crystal; space group; functional; result
LuGaC; Cmcm; phonons alone in PBEsol, at 300 K; mean free path of electrons at 300 K 21.2 nm
hexagonal YZnSi; P-6m2, no. 187; r²SCAN; magnetic moment 0.00 μB per atom
Cs2InNbS4; I-42m; HSE06; calculated band gap 2.23 eV
orthorhombic ZnGeN2 (zinc germanium nitride); Pmc2_1, no. 26; r²SCAN; "density 6.09 g/cm³; energy above competing phases 27 meV/atom; cohesive energy 4.04 eV/atom"